{"formula": "rock-salt TaC", "sg": "Fm3̄m", "case": "under biaxial strain of +1.6% in the (001) plane", "xc": "MACE-MPA-0 (machine-learned potential)", "lowest zone-centre optic mode frequency (negative when imaginary) [cm-1]": 391.3}